DFT results

An O atom (of a hydroxyl; neighbours Zn at 2.05 Å (which has 4 O), Ga at 2.19 Å (5 O), Zn at 2.19 Å (5 O); H at 0.968 Å; 0.97 Å from the defect) at interstitial H (charge -1; as a hydroxyl; nearest metals Zn at 2.5 Å, Zn at 2.6 Å, Ga at 2.7 Å, Zn at 2.7 Å and Ga at 2.7 Å) in amorphous Ga-Zn-O with Ga:Zn = 1:2 was studied in DFT-r2SCAN (remark: not checked against measurements; a learned potential made the glass; metals trap two of the electrons, and in HSE06 such forms are almost never as stable as charge +1; includes a lasting rearrangement of the glass; without the cell's charged background, about 0.2 eV higher per unit of positive charge; with the core hole its sign may differ), where its ΔEB(O 1s, initial state) with respect to the pristine-film O average equals 0.67 eV and its initial-state chemical shift of the O 1s XPS binding energy from the same atom's defect-free value equals 0.80 eV.
Within DFT-r2SCAN, an O atom (bonded to 2 Ga and 1 Zn; to 2 Ga without the defect; 3.26 Å from the defect) at interstitial H (charge -1; as a hydroxyl; nearest metals Ga at 2.2 Å, Ga at 2.7 Å, Ga at 2.7 Å, Ga at 2.8 Å and In at 3.0 Å) in amorphous In-Ga-Zn oxide (In:Ga:Zn = 1:4:1) (remark: not checked against measurements; a learned potential made the glass; metals trap two of the electrons, and in HSE06 such forms are almost never as stable as charge +1; includes a lasting rearrangement of the glass; without the cell's charged background, about 0.2 eV higher per unit of positive charge; with the core hole its sign may differ) is found to have a ΔEB(O 1s, initial state) with respect to the pristine-film O average of -0.71 eV and an initial-state chemical shift of the O 1s XPS binding energy from the same atom's defect-free value of -0.24 eV.